We ran scalar-relativistic r2SCAN on the As–Hf pair (neutral atoms, isolated) (b = 0 trajectory on the lowest electronic state found, as a function of relative translational energy) (remark: not checked against measurements) and found that its internuclear separation at closest approach for E = 300 eV is 0.894 angstrom, its internuclear separation at closest approach for E = 1000 eV is 0.666 angstrom and its internuclear separation at closest approach for E = 3000 eV is 0.4899 angstrom.
We ran PBEsol on r2SCAN geometries on silicon impurity atoms dissolved in hafnium(III) nitride (space group No. 225) (chemical potentials bounded by the elemental phases or spontaneous vacancy formation, competing compounds not considered) (remark: not checked against measurements) and found that its activation energy for interstitial diffusion at equilibrium under Hf-rich conditions, referenced to the most stable site is 8.11 eV and its activation energy for interstitial diffusion at equilibrium under N-rich conditions, referenced to the most stable site is 8.41 eV.
We ran LAK on r2SCAN geometries on As-doped 3C-SiC (F-43m) with 6.25% of the C sites substituted (3.0×10²¹ cm⁻³) (non-SOC calculation, ordered array of neutral impurities, host at its undoped r2SCAN lattice constants) (remark: not checked against measurements) and found that its ΔE of the lowest split CBM level (doped minus undoped) is -0.979 eV, its unfolded spectral weight of the lowest component of the split conduction band minimum is 32 %, its energy shift on doping of the second-lowest component of the split conduction band minimum is 0.049 eV and its spectral weight carried by the second-lowest level arising from the conduction-band-edge splitting is 66 %.
When the gas-phase dissociation TaCl4(StBu) → TaCl4 + StBu is calculated with B2GP-PLYP-D3(BJ)//ωB97X-D3(BJ) (remark: not checked against measurements), the ΔE$_{diss}$(0 K) is 2.97 eV.
We ran r2SCAN+rVV10 on a surface Si atom (bonded to 4 Ni and Si, and to C of the adsorbate; 0.2 Å above the adsorbate-free surface's top heavy atom) beside reacted AlMeCl2 (split into AlCl2 (on Ni and Si) and CH3 (on Si)) on bare NiSi(010), in the setting Pnma, whose b is the shortest axis (coverage 0.89 per nm²) (remark: the thin slab distorts; the surface is metastable, as it has a lower form; other products may be lower) and found that its smallest bonded Si–Ni distance is 2.28 angstrom, its d$_{max}$(Si–Ni) is 2.48 angstrom, its bond distance R(Si–Si) is 2.54 angstrom and its Si–C(ads) bond length is 1.89 angstrom.
When an inhibitor layer of butanal (bound by butanal → C4H8O*) on amorphous MoO$_3$ with an OH density of 4.1 nm⁻², as a model of native Mo oxide (A = 1.46 nm² per cell) is calculated with optB88-vdW//r2SCAN+rVV10 (remark: r2SCAN+rVV10 missed its lab check on layers' densities and losses; one patch of a glass that a learned potential made; some protons have moved; this layer may not form), the mean reaction energy of the molecules added between 4.1 and 4.8 per nm² is -0.64 eV and the mean reaction energy of the molecules added between 4.8 and 5.5 per nm² is 0.20 eV.
When an ordered alloy with Ti on 1 of 16 Si sites in Si (space group Fd-3m) (neutral Si15Ti cell of symmetry F-43m, in shear on (111) along [11-2], other stresses relaxed) is calculated with RPBE (remark: not checked against measurements; the functionals may not fail in the same way; earlier instabilities weren't tested), the τ$_{ideal}$ (true shear stress, first peak) is 5.20 GPa, the engineering shear strain γ at the ideal shear strength is 19.2 % and the ideal shear strength change (τ$_{alloy}$ − τ$_{host}$)/τ$_{host}$ is -33.3 %.
When I-doped β-Ga$_2$O$_3$ (C2/m, 2.78% of O sites substituted, 1.6×10²¹ cm⁻³) (periodic array of neutral dopants, site beside 3 Ga (1 of them tetrahedral), at the undoped r2SCAN lattice, no spin-orbit coupling) is calculated with LAK on r2SCAN geometries (remark: the same calculation in HSE06 missed its lab check; forms that distort the whole host were lower), the calculated shift in band-gap energy when the undoped host is given as many electrons, balanced by a uniform positive background charge is -0.009 eV, the optical bandgap increase of the undoped host with as many excess electrons in a homogeneous neutralizing background is 1.345 eV, the electron effective mass from the plasma frequency (undoped host in jellium, same n) is 0.482 m₀ and the bare plasma energy of the jellium-doped host at the same electron density is 2.13 eV.
When Cr$_\text{Si}$ in zincblende Si$_{0.5}$Ge$_{0.5}$ (ordered alloy, ground-state structure in each charge state) is calculated with r²SCAN (remark: not checked against measurements), the minimum principal component of the elastic dipole tensor, charge state -1, Fermi level at the valence band maximum (positive for expansion) is -0.7 eV, the intermediate principal double-force moment of the defect (elastic dipole, positive = expansive), charge -1, Fermi level at the top of the valence band is 0.0 eV and the highest principal component of the elastic dipole tensor, P$_{max}$ (charge state -1, Fermi level at the valence band maximum, positive for expansion of the host) is 7.9 eV.
When v$_\text{Ni}$ in trinickel silicide (space group No. 221) is calculated with PBEsol + dilute-defect thermodynamics with r2SCAN vibrations (remark: the same calculation in r2SCAN missed its lab check on diffusion in compounds; uses lower magnetic states in which it wasn't relaxed), the log10 c$_{eq}$ (per lattice site) at 400 °C, stoichiometric composition is -11.3, the log10 of the equilibrium defect concentration per lattice site at 400 °C with 0.2 at.% excess Ni is -12.8 and the log10 of the equilibrium defect concentration per lattice site at 400 °C with 0.2 at.% excess Si is -9.9.
When Mo substituting for one W atom at a depth of 4.6 Å in W(100) is calculated with RPBE on rescaled rev-vdW-DF2 geometries (remark: the same calculation in rev-vdW-DF2 missed its lab check on pure metals), the E$_{sub}$ (Mo replacing W, solid Mo and W as references) is -0.05 eV.
We ran B2GP-PLYP-D3(BJ)//ωB97X-D3(BJ) on the gas-phase dissociative ionization e⁻ + C6H5Br → C6H4Br (SMILES Brc1[c]cccc1) + H⁺ + 2 e⁻ (parent molecule: bromobenzene) (remark: this method's mean absolute error is over its lab check's limit) and found that its thermodynamic threshold (T = 0 K) is 18.42 eV.
When the reaction Al(CH3)2* → AlCH3* + CH3(g) (desorption of a radical) at a surface As atom at the trench's edge on otherwise clean GaAs(001) with the β2(2×4) reconstruction (A = 2.55 nm² per surface cell) is calculated with r2SCAN+rVV10 (remark: not checked against measurements; includes a rearrangement of the surface; the surface rearranged as it relaxed), the reaction energy for desorption is 3.19 eV.
When an isolated 1.2 nm thick (110) slab of cobalt monoaluminide (space group No. 221) (6-atomic-layer slab, ordered O adsorption on the top side at a coverage of 8.9 × 10¹⁴ atoms/cm², conduction along [1$\bar{1}$0] at 300 K) is calculated with RPBE on rescaled PBEsol geometries (remark: not checked against measurements), the ballistic conductance per unit width for a Fermi level shift of -0.2 eV is 5.60 G₀/nm, the ballistic conductance per unit width for a Fermi level shift of -0.1 eV is 5.09 G₀/nm, the ballistic conductance per unit width for a Fermi level shift of +0.1 eV is 4.57 G₀/nm and the ballistic conductance per unit width for a Fermi level shift of +0.2 eV is 5.20 G₀/nm.
When gaseous AlO2 (name: aluminium dioxide) is calculated with ωB97M-V//ωB97X-D3(BJ) (remark: not checked against measurements; a ground state's spin is unsure; spin-contaminated), the adiabatic ionization energy (rearranged cation) is 10.12 eV.
We ran r²SCAN on an O vacancy with added 2 H near the interface of amorphous HfO2 on amorphous In2O3 (2.4 Å into the amorphous In2O3 from interface 1) (remark: one site in one model; a lower structure may be missing; the passivant doesn't stay bonded at the defect; a nearby site is lower; a lower state of another sort isn't counted; not checked against measurements) and found that its E$_B$ (bound if positive) relative to 2 separate interstitial H atoms at 4.9 Å in a-In$_2$O$_3$, for E$_F$ = E$_{VBM}$(a-In$_2$O$_3$) is -2.12 eV, its binding energy relative to 2 separated H interstitials 4.9 Å deep in amorphous In$_2$O$_3$ (positive for binding), with the Fermi level at the a-In$_2$O$_3$ midgap is -2.12 eV and its E$_b$ (positive = bound) vs. 2 isolated interstitial H atoms 4.9 Å into a-In$_2$O$_3$, E$_F$ at the CBM of a-In$_2$O$_3$ is -2.12 eV.